{"formula": "BaSrCuGeSi₂", "sg": "#69", "xc": "DFT (r2SCAN)", "ε′(633 nm)": 11, "dielectric loss factor ε″ at 633 nm wavelength": 13}
{"formula": "Ca2NbN3", "sg": "C2/c", "xc": "DFT (r2SCAN)", "electron density-of-states effective mass [m₀]": 0.98, "conduction band effective density of states Nc at 300 K [per cm³]": 2.4e+19, "gap to the next-higher conduction band [eV]": 1.01, "hole effective mass [m₀]": 0.63, "m*_DOS,h [m₀]": 0.75, "VB effective density of states at 300 K [per cm³]": 1.6e+19}